Calculated properties

When the point defect Nb_Sc in delafossite ScCuO₂ (#166) (1 out of 7) is calculated with GGA-PBEsol, the substitution energy E_sub is 4.3 eV.
We ran vdW-DF2 on Ni2Ge3O8 (C2/m) and found that its net magnetic moment μ is 0.3 μB per atom.
When the (112̄0) face of trigonal La₂LuScO₆ (lanthanum lutetium scandium oxide) (#156) (3.7 Å thick layer) is calculated with r2SCAN+rVV10, the EA is 1.0 eV.
We ran TM on the (001) face of tetragonal intermetallic PdCu₂ (#139) (8.9 Å thick layer) and found that its mean density of states in a window of roughly ±0.2 eV centred on E_F is 0.340 states/eV per atom.
We ran vdW-DF3-opt1 on the (112̄0) face of rhombohedral Zr₆AlO (zirconium aluminum oxide) (#148) (12.5 Å thick layer) and found that its mean density of states in a window of roughly ±0.2 eV centred on E_F is 1.106 states/eV per atom.
We ran GGA-PBEsol on orthorhombic intermetallic VCr₃Rh₂₀ (#42) and found that its heat of formation is -0.1 eV/atom.
When Cd9Se3Te5S (P31m) (close pair) is calculated with PET-OMAD-S (machine-learned potential), the energy of the pair relative to the two isolated defects is 0.098 eV.
When Mo substituting for Zr in Sc2ZrS3 (P63/mmc) (1 in 6) is calculated with PET-OMat-S (machine-learned potential), the substitution energy E_sub is 2.6 eV.